1. InGaZnO4 quenched into the amorphous state at 3 K ps⁻¹, Ga atom (bonded to 4 O; 2.49 Å from the defect) at interstitial H (charge -1; as H on metal; nearest metals Ga at 1.7 Å, Zn at 1.8 Å, Ga at 2.5 Å, In at 2.9 Å and In at 3.2 Å): r2SCAN (remark: such values missed their lab check; a learned potential made the glass; usually not the lowest form at this charge) gallium-71 quadrupolar coupling C_Q -19.2 MHz, quadrupolar asymmetry 0.34
2. amorphous In-Ga-Zn oxide (In:Ga:Zn = 1:2:1), Ga atom (bonded to 4 O and 1 H; to 4 O without the defect; 1.95 Å from the defect) at an O vacancy holding two H (charge 0; as two H on metals; the missing O was bonded to 3 In; nearest metals In at 2.1 Å, In at 2.1 Å, In at 2.1 Å, Ga at 3.2 Å and Zn at 3.7 Å): LAK on r2SCAN geometries (remark: such values missed their lab check; a learned potential made the glass; the sign means little, as η is near 1) gallium-71 quadrupolar coupling C_Q -15.2 MHz
3. amorphous In-Ga-Zn oxide (In:Ga:Zn = 2:2:1), Ga atom (bonded to 5 O; 2.95 Å from the defect) at interstitial H (charge +1; as a hydroxyl; nearest metals Ga at 2.4 Å, In at 2.5 Å, Ga at 2.5 Å, Zn at 2.6 Å and Ga at 2.9 Å): LAK on r2SCAN geometries (remark: such values missed their lab check; a learned potential made the glass) gallium-71 quadrupolar coupling C_Q 16.8 MHz
4. amorphous In-Ga-Zn-O (In:Ga:Zn = 4:1:1), Ga atom (bonded to 4 O at 1.83 to 1.89 Å), no defects, quench #3: HSE06 on r2SCAN geometries (remark: such values missed their lab check; a learned potential made the glass) gallium-71 quadrupolar coupling C_Q -9.5 MHz
5. amorphous In-Ga oxide (In:Ga = 1:5), Ga atom (bonded to 4 O at 1.85 to 1.91 Å), defect-free, quenched sample 1: r2SCAN with semicore states (remark: such values missed their lab check; a learned potential made the glass) gallium-71 quadrupolar coupling C_Q -22.9 MHz
6. amorphous In-Ga-Zn oxide (In:Ga:Zn = 1:3:2), Ga atom (bonded to 5 O; 3.97 Å from the defect) at interstitial H (charge -1; as H on metal; nearest metals In at 1.7 Å, Zn at 1.9 Å, Ga at 2.3 Å, Ga at 2.9 Å and In at 3.3 Å): LAK on r2SCAN geometries (remark: such values missed their lab check; a learned potential made the glass; usually not the lowest form at this charge) gallium-71 quadrupolar coupling C_Q -7.9 MHz
7. glassy Ga2O3, Ga atom (bonded to 5 O; 3.73 Å from the defect) at interstitial H (charge -1; as H on metal; nearest metals Ga at 1.6 Å, Ga at 2.3 Å, Ga at 2.6 Å, Ga at 2.7 Å and Ga at 3.1 Å): r2SCAN (remark: such values missed their lab check; a learned potential made the glass; usually not the lowest form at this charge; includes a lasting rearrangement of the glass) gallium-71 quadrupolar coupling C_Q -17.5 MHz, quadrupolar asymmetry 0.48
8. amorphous In-Ga-Zn oxide (In:Ga:Zn = 4:2:3), Ga atom (bonded to 4 O; 3.45 Å from the defect) at an O vacancy (charge 0; the missing O was bonded to 1 In, 1 Ga and 1 Zn; nearest metals Ga at 1.5 Å, Zn at 1.6 Å, In at 2.1 Å, In at 3.2 Å and In at 3.4 Å): HSE06 on r2SCAN geometries (remark: such values missed their lab check; a learned potential made the glass; the sign means little, as η is near 1) gallium-71 quadrupolar coupling C_Q -9.1 MHz
9. amorphous In-Ga-Zn-O (In:Ga:Zn = 2:1:1), Ga atom (bonded to 4 O and 1 H; to 4 O without the defect; 1.83 Å from the defect) at interstitial H (charge -1; as H on metal; nearest metals Zn at 1.6 Å, Ga at 1.8 Å, In at 3.0 Å, In at 3.2 Å and Zn at 3.3 Å): LAK on r2SCAN geometries (remark: such values missed their lab check; a learned potential made the glass; usually not the lowest form at this charge) gallium-71 quadrupolar coupling C_Q 24.3 MHz
10. amorphous In-Ga oxide (In:Ga = 1:1), Ga atom (bonded to 6 O at 1.91 to 2.12 Å), defect-free, quenched sample 2: HSE06 on r2SCAN geometries (remark: such values missed their lab check; a learned potential made the glass) gallium-71 quadrupolar coupling C_Q 7.8 MHz